PBE gives In3AlP3Bi [Amm2] a theoretical band gap Eg of 0.0 eV. optB88-vdW predicts that trigonal Pt2SSe3 [P3m1] (remark: doubtful) has a mean density of states in a window of roughly ±0.2 eV centred on EF of 0.208 states/eV per atom. PET-OMat-S (machine-learned potential) predicts that cubic SnTiBa2O6 [Fm-3m] (at 6 GPa) has a lowest zone-centre optic mode frequency (negative when imaginary) of 126.9 cm⁻¹. PET-OMAD-S (machine-learned potential) gives TiMoSeS [P3m1] (-0.75% uniaxial strain along [11-20]) an average volume per atom of 15 A^3/atom. MACE-MPA-0 (machine-learned potential) gives trigonal GaIn3N4 [P3m1] an average volume per atom of 15 A^3/atom. SevenNet-l3i5 (machine-learned potential) gives trigonal SnTiSe4 [P-3m1] (remark: doubtful: it includes the strain energy of another functional's geometry) a formation energy from the elements of -0.7 eV per atom. CHGNet 0.3.0 (machine-learned potential) predicts that hcp Pd (+4.5% shear strain between [1-100] and [0001]) has a lowest zone-centre optic mode frequency (negative when imaginary) of 67.42 cm⁻¹. revPBE predicts that orthorhombic VTaN2 [Pmm2] (-2% uniaxial strain along [100]) has an average volume per atom of 10 A^3/atom. PBEsol predicts that trigonal NiCoRuSi6 [P3m1] (at 3 GPa) has an a of 3.808 angstrom, a lattice constant c of 9.495 angstrom, a ρ of 5.394 g/cm^3, an average nearest-neighbor distance ⟨dNN⟩ of 2.307 angstrom, a minimum first-shell distance around Ni of 2.322 angstrom and a largest Ni–ligand distance in the first coordination shell of 2.343 angstrom. PBEsol predicts that CuScW2O8 [P2] has a ρ of 7.400 g/cm^3, an average nearest-neighbor distance ⟨dNN⟩ of 1.899 angstrom, an a of 4.758 angstrom, a lattice parameter b of 5.731 angstrom, a lattice constant c of 4.972 angstrom and a conventional unit cell angle β of 90.89 deg. HSE06@PBE gives trigonal Zr2HfS5Se [P3m1] a theoretical band gap Eg of 1.2 eV. PBEsol gives an ultrathin sheet of Mo2TiS6 a work function φ of 5.7 eV.